Compound, Case, Functional, Remark, Result
the gas-phase oxidative addition Ru(CH3)Cp(CO) + H2O → RuH(CH3)Cp(OH)(CO), -, ωB97X-D3(BJ), -, net charge on the Ru atom in reactant 1 by Hirshfeld partitioning 0.32 e; r(O-H) for the reacting bond of reactant 2 0.96 angstrom; MBO of the reacting O–H bond in reactant 2 1.00; Hirshfeld charge at the O center of the second reactant -0.33 e
H-covered InP(001)-2×2, "reaction GaCl3(g) + H* → GaCl2* + HCl(g) (exchange with a surface group; the molecule's Cl atom bonds to the surface group's H atom, and the rest of the molecule stays on the surface) at a surface P atom, one H on each dimer, 1.39 nm² cell", HSE06-D3(BJ)//r2SCAN+rVV10, not checked against measurements, "precursor-state adsorption energy before reaction (negative = bound) -2.09 eV; energy of reaction between isolated reactants and isolated products 0.12 eV; energy of the adsorbed products relative to the separated reactants, before desorption -0.30 eV; desorption energy of the gaseous product 0.42 eV"